Calculated properties

* CeYBiO2 [I4mm]: r²SCAN Bader volume averaged over Ce sites 19.2 Å3, Bader volume averaged over Y sites 14.6 Å3, Bader volume averaged over Bi sites 44.3 Å3, Bader volume averaged over O sites 13.2 Å3
* monoclinic CuZn₂In intermetallic [#11]: r²SCAN σ_abs/V for a small spherical nanoparticle in water at λ = 400–700 nm 6.5 μm²/μm³, σ_abs/V for a small spherical nanoparticle in water at λ = 700–1350 nm 1.9 μm²/μm³